Relaxed structures from a DFT study of Hf on Si's site near the interface of monoclinic HfO2(001) on amorphous SiO2

They can include metastable forms and reference structures, such as a clean host or a free molecule. Learned potentials proposed many of the starting structures, and made any amorphous part.

A periodic cell (Hf101O356Si77), relaxed in HSE06:
534
Lattice="11.5873 11.5557 0 -11.3424 11.5557 0 0 0 26.6217" pbc="T T T"
O -0.964 1.832 0.115
O 0.527 4.087 0.069
O -3.512 8.845 0.106
O 7.94 8.836 0.104
O -8.006 11.334 0.096
O 3.46 11.343 0.105
O -0.835 13.415 0.121
O 0.672 15.654 0.055
O 3.004 20.211 0.085
O 1.195 6.75 0.243
O 2.901 8.656 0.15
O 1.312 18.303 0.212
O -5.173 15.713 0.321
O 6.296 15.722 0.313
O -1.824 5.315 0.521
O -8.556 13.863 0.523
O 2.92 13.873 0.519
O -1.708 16.859 0.512
O 0.714 20.872 0.516
O 0.602 9.323 0.564
O -3.878 11.825 0.633
O 7.582 11.817 0.622
Hf -5.766 11.415 0.682
Hf 5.692 11.411 0.679
O -6.009 7.032 0.756
O 5.463 7.015 0.771
Hf 3.67 18.347 0.946
Hf 3.556 6.786 0.976
Hf -1.458 9.027 0.99
Hf -1.342 20.576 0.975
Hf 0.788 2.237 1.231
Hf 0.919 13.799 1.231
Hf -3.693 4.495 1.257
Hf -3.574 16.049 1.261
Hf 9.248 12.348 1.412
Hf -2.207 12.356 1.418
Hf -6.608 14.756 1.402
Hf 4.86 14.76 1.387
Hf 0.133 5.592 1.599
Hf -9.054 10.107 1.552
Hf 2.419 10.118 1.586
Hf 0.254 17.152 1.584
Hf -4.64 8.001 1.673
Hf 6.824 8.002 1.684
O 3.623 4.906 1.777
O -10.143 11.877 1.784
O 1.329 11.887 1.795
O -3.025 14.248 1.827
O 8.44 14.245 1.82
O 3.748 16.469 1.761
O -5.608 9.739 1.887
O 5.853 9.738 1.895
O -0.836 7.358 2.014
O -0.712 18.914 2.007
O -1.33 10.7 2.416
O 10.131 10.696 2.403
O -5.867 13.011 2.369
O 5.597 13.015 2.359
O -3.717 6.177 2.464
O 1.033 15.344 2.546
O -3.593 17.73 2.47
O 0.911 3.78 2.554
O -8.179 8.363 2.563
O 3.291 8.359 2.603
O -0.639 1.748 2.744
O -2.845 8.677 2.722
O 8.62 8.674 2.721
O -0.515 13.311 2.744
O 1.678 6.271 2.84
O -7.606 10.968 2.786
O 3.869 10.971 2.801
O -5.036 15.58 2.836
O 6.433 15.581 2.829
O 1.8 17.832 2.821
O -1.142 5.118 3.231
O -7.795 14.412 3.235
O 3.671 14.417 3.226
O -1.019 16.676 3.223
O 1.262 9.753 3.298
O -3.193 12.121 3.292
O 8.266 12.116 3.287
O 1.374 21.298 3.271
O -5.574 7.587 3.487
O 5.894 7.586 3.5
Hf 2.624 4.62 3.708
Hf -1.971 6.975 3.714
Hf -6.627 9.353 3.745
Hf -11.125 11.559 3.657
Hf 0.338 11.567 3.667
Hf -4.195 13.851 3.696
Hf 7.27 13.851 3.689
Hf 2.746 16.18 3.695
Hf -1.849 18.528 3.712
Hf 4.842 9.351 3.762
Hf -7.37 12.612 4.035
Hf 4.097 12.622 4.037
Hf 1.775 7.935 4.148
Hf -2.797 10.306 4.105
Hf 8.669 10.305 4.104
Hf 1.892 19.493 4.13
Hf -0.604 3.355 4.162
Hf -5.148 5.696 4.174
Hf -0.484 14.918 4.16
Hf -5.025 17.249 4.184
O -9.404 12.348 4.415
O 2.064 12.356 4.417
O -2.607 3.039 4.51
O 4.324 5.393 4.492
O -4.809 10.036 4.458
O 6.661 10.031 4.467
O -2.485 14.602 4.513
O 4.446 16.949 4.481
O -0.237 7.565 4.569
O -0.115 19.116 4.567
O 10.547 10.558 5.049
O -5.48 12.876 5.04
O 5.987 12.878 5.037
O 1.308 3.64 5.11
O -3.248 5.935 5.115
O -0.919 10.56 5.055
O 1.429 15.199 5.103
O -3.124 17.492 5.122
O -7.821 8.255 5.155
O 3.651 8.254 5.18
O -0.309 1.47 5.341
O -7.086 10.724 5.349
O -0.187 13.028 5.338
O 2.071 6.079 5.426
O -2.511 8.389 5.372
O 4.384 10.725 5.36
O -4.736 15.338 5.394
O 6.73 15.338 5.386
O 2.191 17.636 5.413
O -2.387 19.943 5.374
O 1.366 8.966 5.935
O -3.185 11.301 5.928
O 8.283 11.303 5.927
O -7.746 13.604 5.907
O 3.721 13.609 5.905
O 1.486 20.53 5.918
O -0.966 4.384 5.959
O -5.509 6.598 6.046
O -0.844 15.946 5.958
O 5.959 6.594 6.058
Hf 1.596 1.738 6.289
Hf -2.982 4.056 6.346
Hf -0.611 8.62 6.346
Hf -5.184 10.965 6.295
Hf 6.286 10.961 6.301
Hf 1.719 13.298 6.286
Hf -0.488 20.177 6.343
Hf 3.932 6.359 6.388
Hf -2.86 15.616 6.352
Hf 4.052 17.915 6.374
Hf -8.359 9.657 6.743
Hf -1.438 11.978 6.713
Hf 10.029 11.976 6.715
Hf -6.025 14.31 6.723
Hf 5.444 14.311 6.72
Hf 0.775 5.063 6.794
Hf -3.766 7.35 6.788
Hf 3.111 9.657 6.756
Hf 0.897 16.625 6.789
Hf -3.641 18.906 6.797
O -9.328 11.445 7.044
O 2.137 11.446 7.041
O -4.752 9.125 7.099
O 6.716 9.124 7.11
O -2.377 13.793 7.132
O 9.092 13.791 7.134
O 4.491 16.092 7.143
O 4.368 4.535 7.153
O -0.154 6.851 7.235
O -0.026 18.415 7.238
O -0.59 10.279 7.644
O -0.464 21.833 7.646
O 1.651 3.351 7.718
O -5.138 12.606 7.659
O 6.329 12.605 7.66
O 1.772 14.913 7.712
O -2.898 5.656 7.76
O -7.467 7.959 7.762
O 4 7.955 7.783
O -2.773 17.212 7.774
O -6.681 10.52 7.929
O 4.787 10.516 7.938
O 0.225 12.846 7.944
O 0.103 1.286 7.952
O 2.448 5.913 8.048
O -2.111 8.19 8.031
O -4.324 15.181 7.999
O 7.143 15.177 7.991
O 2.571 17.47 8.038
O -1.989 19.747 8.034
O 2.012 9.303 8.515
O -2.518 11.638 8.517
O 8.946 11.632 8.519
O -7.064 13.986 8.544
O 4.403 13.986 8.538
O 2.13 20.855 8.506
O -0.311 4.701 8.617
O -0.19 16.263 8.615
O -4.802 7.033 8.674
O 6.663 7.032 8.686
Hf -5.801 8.804 8.934
Hf 5.666 8.803 8.948
Hf -10.379 11.109 8.877
Hf 1.086 11.113 8.872
Hf -3.436 13.427 8.901
Hf 8.029 13.421 8.9
Hf 3.319 4.204 8.982
Hf 3.445 15.761 8.972
Hf -1.239 6.503 9.063
Hf -1.116 18.065 9.068
Hf -6.645 12.15 9.286
Hf 4.822 12.151 9.288
Hf 0.158 2.889 9.377
Hf -4.369 5.203 9.428
Hf -2.091 9.832 9.351
Hf 9.376 9.828 9.362
Hf 0.279 14.449 9.369
Hf -4.253 16.761 9.445
Hf 2.486 7.552 9.46
Hf 2.608 19.106 9.451
O -4.078 9.537 9.72
O 7.391 9.533 9.732
O -8.64 11.811 9.667
O 2.827 11.814 9.662
O -1.83 2.426 9.866
O 0.522 7.099 9.916
O -1.708 13.998 9.858
O -6.256 16.443 9.877
O 5.214 16.443 9.861
O 0.648 18.649 9.924
O -0.213 10.128 10.193
O -4.762 12.4 10.25
O -0.089 21.685 10.204
O 2.016 3.175 10.311
O 6.707 12.392 10.256
O 2.14 14.733 10.303
O -2.507 5.355 10.368
O -7.043 7.735 10.384
O 4.421 7.731 10.408
O -2.389 16.936 10.402
O -6.332 10.226 10.506
O 5.136 10.222 10.516
O 0.584 12.543 10.537
O -4.008 14.844 10.536
O 7.452 14.838 10.528
O 0.461 0.986 10.552
O 2.826 5.595 10.646
O 2.955 17.154 10.634
O -1.78 7.897 10.731
O -1.651 19.466 10.727
O 2.102 8.822 11.112
O -2.497 10.94 11.132
O 8.968 10.943 11.143
O -7.029 13.169 11.075
O 4.437 13.173 11.067
O 2.227 20.379 11.105
O -0.092 15.423 11.247
O -0.22 3.86 11.253
O -4.751 6.117 11.507
Hf -9.028 12.757 11.529
Hf 2.437 12.763 11.522
O -4.642 17.665 11.521
Hf -2.26 3.61 11.573
Hf 4.693 5.919 11.642
Hf 7.058 10.448 11.607
Hf -4.411 10.455 11.592
Hf -2.126 15.172 11.582
Hf 4.831 17.473 11.623
Hf 0.105 8.234 11.706
Hf 0.234 19.795 11.71
Hf -0.708 11.519 11.819
Hf 10.753 11.524 11.838
Hf 6.247 13.747 11.796
Hf -5.218 13.754 11.795
Hf -7.616 9.457 11.89
Hf 3.846 9.457 11.901
Hf 1.544 4.585 12.04
Hf 1.674 16.142 12.027
O -8.452 11.128 12.342
O 3.012 11.131 12.333
Hf -3.066 7.033 12.381
O 7.517 8.745 12.373
O -3.96 8.758 12.367
Hf -2.94 18.571 12.38
O -6.346 15.405 12.503
O 5.133 15.412 12.492
O 1.44 6.855 12.565
O 1.582 18.419 12.576
O -0.447 9.824 12.695
O -0.323 21.382 12.712
O 2.533 2.88 12.85
O -1.705 13.199 12.762
O 9.75 13.19 12.808
O 2.663 14.444 12.84
O -4.14 12.216 12.854
O 7.317 12.217 12.882
O -2.15 4.964 13.034
O -7.461 7.696 12.988
O 3.969 7.718 13.028
O -3.728 14.609 13.045
O 7.736 14.615 13.041
O -6.031 10.491 13.077
O 5.445 10.5 13.084
O 0.823 12.216 13.134
O -1.997 16.485 13.08
O -0.993 7.071 13.192
O -10.656 12.2 13.159
O -0.867 18.613 13.17
O 3.262 5.398 13.287
O 3.408 16.934 13.27
Si -7.355 14.642 13.548
Si 4.115 14.665 13.541
O 0.44 4.77 13.649
Si 2.676 6.887 13.603
O -6.565 13.141 13.613
Si -3.085 13.235 13.621
O 4.905 13.159 13.593
O 0.59 16.322 13.646
Si 2.84 18.426 13.586
Si 8.36 13.248 13.652
Si -0.918 5.565 13.913
Si -0.761 17.124 13.928
Si -6.317 11.585 14.233
Si 5.141 11.608 14.224
O 1.561 9.828 14.286
O 1.734 21.373 14.271
O -3.4 6.941 14.36
O -3.292 18.448 14.354
Si -10.642 11.27 14.471
Si 0.811 11.301 14.455
O -0.717 11.064 14.985
O 3.884 11.086 15.047
O 2.21 7.419 15.066
O 10.785 10.998 15.065
O -7.539 11.073 15.114
O -7.478 15.073 15.055
O 3.999 15.054 15.06
O 2.438 18.952 15.063
O -3.104 13.168 15.241
O -5.161 11.726 15.338
O 8.29 13.221 15.276
O 6.236 11.782 15.384
O -1.177 5.287 15.488
O -2.505 9.132 15.53
O 8.969 9.07 15.499
O -0.94 16.921 15.525
Si 1.74 20.341 15.532
Si 1.572 8.828 15.569
O -9.842 11.951 15.727
O 1.598 11.957 15.732
Si -3.222 7.681 15.761
Si -3.124 19.195 15.753
O 0.193 20.171 15.936
Si -1.167 9.878 16.001
Si -0.996 21.286 15.984
O 0.047 8.781 16.099
Si -4.428 12.879 16.177
Si 6.982 12.917 16.24
Si -8.583 11.117 16.327
Si 2.887 11.14 16.296
O -5.315 14.229 16.303
O -4.671 7.863 16.428
O 6.771 7.875 16.403
Si -6.679 15.082 16.445
O 6.087 14.266 16.452
Si 4.7 15.121 16.499
O -9.018 9.583 16.684
O 2.476 9.605 16.683
O 4.993 5.07 16.754
O 4.88 16.696 16.783
Si -1.234 5.793 17.015
O -2.378 6.925 16.952
O -2.318 18.431 16.965
Si -1.094 17.385 17.061
O 0.214 6.399 17.41
O -1.414 10.599 17.411
O 10.19 10.235 17.491
O -7.731 14.472 17.494
O 3.614 14.525 17.525
O 4.55 7.612 17.574
O -6.883 7.693 17.648
O -7.992 11.857 17.621
O 3.53 11.89 17.556
O 0.276 18.087 17.562
O -4.189 12.339 17.673
O 7.286 12.293 17.698
O 2.688 5.653 17.785
Si 4.248 6.032 17.826
Si -5.382 8.318 17.784
Si 6.034 8.282 17.76
O -5.18 9.907 17.875
O 6.233 9.871 17.901
Si 4.327 17.694 17.937
O -1.515 4.666 18.184
O -1.338 16.213 18.195
O 2.75 17.544 18.154
Si 3.191 13.239 18.39
Si -8.297 13.261 18.378
Si 1.331 6.084 18.529
O 1.461 1.78 18.67
Si 6.989 11.047 18.723
Si -4.511 11.117 18.709
O 1.623 13.228 18.743
Si 1.313 17.897 18.777
Si 10.032 10.539 19.05
Si -1.516 10.658 19.013
O 6.589 7.648 19.157
O -4.8 7.706 19.179
O 4.888 5.633 19.252
O 5.126 17.215 19.254
O 1.681 7.389 19.379
O 8.436 10.65 19.354
O -3.084 10.802 19.409
O 10.86 11.881 19.366
O 0.705 4.978 19.534
O -0.578 11.867 19.546
Si -0.778 4.326 19.618
O -0.903 9.31 19.637
O 1.418 19.244 19.64
O -7.458 13.324 19.739
O 4.119 13.282 19.691
Si -0.655 15.91 19.665
O 0.758 16.702 19.712
Si 0.336 1.452 19.799
O -5.622 11.424 19.831
O 5.938 11.37 19.906
Si 0.506 13.011 19.901
O -0.627 20.915 19.93
O -0.574 2.77 19.957
Si -5.301 6.443 20.048
Si 6.072 6.397 20.035
O -0.358 14.363 19.976
O -4.051 5.476 20.316
Hf 0.843 8.825 20.331
O -4.027 16.974 20.297
O 2.085 10.304 20.439
O -9.677 10.102 20.452
Si 0.819 20.45 20.501
Si -6.594 12.366 20.697
Si 5 12.404 20.711
O -1.616 4.913 20.883
O -1.592 16.407 20.888
O -10.211 12.54 21.153
O 1.316 12.623 21.274
O 6.086 13.353 21.422
Si -3.081 5.061 21.538
O -5.981 6.848 21.47
O 5.417 6.81 21.465
O -5.554 13.268 21.525
Si -3.055 16.558 21.518
Si -9.319 11.232 21.569
O -7.718 11.55 21.564
Si 2.296 11.359 21.654
O 3.888 11.739 21.714
O -6.143 15.75 22.009
O 5.39 15.781 21.983
O -3.619 15.14 22.129
O 0.649 20.019 22.057
O 0.612 8.432 22.198
O 7.931 15.213 22.172
Si -5.117 14.552 22.377
Si 6.431 14.601 22.361
Si 5.014 5.704 22.573
Si 5.188 17.283 22.559
O -3.076 17.749 22.641
O -3.115 6.251 22.66
O -9.803 10.617 23.009
O 1.769 10.648 23.041
O 3.53 5.836 23.131
O 3.697 17.401 23.105
Si 0.842 20.883 23.407
Si 0.811 9.375 23.479
O -5.415 5.867 23.832
O -5.345 17.417 23.845
O -5.279 14.028 23.908
O 6.189 14.019 23.864
Si -4.027 6.646 23.961
O -0.627 9.867 24
Si -3.943 18.175 23.959
O -0.595 21.351 23.952
O -4.322 8.202 24.236
O 7.132 8.181 24.236
O 10.27 12.249 24.337
O -0.238 2.988 24.433
O 1.725 4.646 24.387
O -1.214 12.29 24.359
O -0.089 14.558 24.424
O 1.859 16.23 24.357
O -3.15 10.425 24.506
O 8.27 10.431 24.505
Si 3.223 5.175 24.585
O -7.808 13.003 24.599
O 3.657 13.003 24.593
Si 3.367 16.735 24.552
O 1.451 19.976 24.597
O 1.406 8.477 24.673
O -0.722 5.516 24.768
Si -1.633 10.794 24.829
Si 9.801 10.766 24.806
O -0.599 17.074 24.759
Si -6.527 13.994 24.912
Si 4.949 13.99 24.883
O -7.179 15.457 24.948
O 4.301 15.457 24.909
Si 0.339 4.354 25.081
Si 0.482 15.928 25.067
Si -0.367 1.611 25.218
Si -0.238 13.194 25.224
O -3.281 6.06 25.274
Si -4.167 9.431 25.294
Si 7.275 9.415 25.293
O -3.172 17.588 25.258
O 3.443 6.219 25.736
O -5.497 10.215 25.712
O 5.943 10.193 25.721
O -10.205 12.642 25.684
O 1.262 12.653 25.693
O 3.582 17.774 25.709
Si -1.754 6.233 25.776
Si -1.647 17.773 25.764
O -1.292 7.736 26.021
Si -8.57 12.662 25.99
Si 2.902 12.669 25.989
O -1.193 19.277 26.014
Si 1.504 19.783 26.193
Si 1.403 8.237 26.253
O -1.478 10.784 26.447
O 9.972 10.762 26.422
O -6.126 13.391 26.38
O 5.351 13.396 26.357
